Calculated properties

Crystal & Symmetry & Functional & Result \\
\hline
Sc4RhAg intermetallic & F-43m & DFT (r2SCAN) & interband imaginary permittivity ε″ at 3 eV 12; interband imaginary permittivity ε″ at 5 eV 6.1 \\
Sc2Ga2Sn & P4/mbm & DFT (r2SCAN) & interband imaginary permittivity ε″ at 3 eV 14; interband imaginary permittivity ε″ at 5 eV 9.6 \\
Sc5IrAl4 intermetallic & P4/mmm & DFT (r2SCAN) & interband imaginary permittivity ε″ at 0.5 eV 21; interband imaginary permittivity ε″ at 0.75 eV 15; interband imaginary permittivity ε″ at 1 eV 14; interband imaginary permittivity ε″ at 1.25 eV 20; interband imaginary permittivity ε″ at 1.5 eV 28; interband imaginary permittivity ε″ at 2 eV 29 \\
CaLa3Rh intermetallic & Pm-3m & DFT (r2SCAN) & interband imaginary permittivity ε″ at 3 eV 6.7; interband imaginary permittivity ε″ at 5 eV 3.8 \\
BaCa2Ag2Sn2 intermetallic & R-3m & DFT (r2SCAN) & interband imaginary permittivity ε″ at 0.5 eV 0.51; interband imaginary permittivity ε″ at 0.75 eV 2.4; interband imaginary permittivity ε″ at 1 eV 8.7; interband imaginary permittivity ε″ at 1.25 eV 6.7; interband imaginary permittivity ε″ at 1.5 eV 9.0; interband imaginary permittivity ε″ at 2 eV 19 \\
CaY2 intermetallic & I4/mmm & DFT (r2SCAN) & interband imaginary permittivity ε″ at 3 eV 5.1; interband imaginary permittivity ε″ at 5 eV 3.0 \\
Sc10C3Sb4 & I4/mmm & DFT (r2SCAN) & interband imaginary permittivity ε″ at 3 eV 11; interband imaginary permittivity ε″ at 5 eV 9.0 \\
cerium cobalt germanide CeCoGe & P4/nmm & DFT (r2SCAN) & interband imaginary permittivity ε″ at 0.5 eV 29; interband imaginary permittivity ε″ at 0.75 eV 32; interband imaginary permittivity ε″ at 1 eV 31; interband imaginary permittivity ε″ at 1.25 eV 26; interband imaginary permittivity ε″ at 1.5 eV 21; interband imaginary permittivity ε″ at 2 eV 16 \\
ZrNiAl-type LaPtSn & - & DFT (r2SCAN) & interband imaginary permittivity ε″ at 3 eV 16; interband imaginary permittivity ε″ at 5 eV 9.5 \\
La2Rh2Zn & C2/c & DFT (r2SCAN) & interband imaginary permittivity ε″ at 0.5 eV 75; interband imaginary permittivity ε″ at 0.75 eV 39; interband imaginary permittivity ε″ at 1 eV 26; interband imaginary permittivity ε″ at 1.25 eV 24; interband imaginary permittivity ε″ at 1.5 eV 22; interband imaginary permittivity ε″ at 2 eV 19 \\
strontium zinc aluminum silicide Sr2Zn3AlSi4 & P-4m2 & DFT (r2SCAN) & interband imaginary permittivity ε″ at 3 eV 25; interband imaginary permittivity ε″ at 5 eV 7.1 \\
TcAuAl2 & P4/mmm & DFT (r2SCAN) & interband imaginary permittivity ε″ at 3 eV 10; interband imaginary permittivity ε″ at 5 eV 10 \\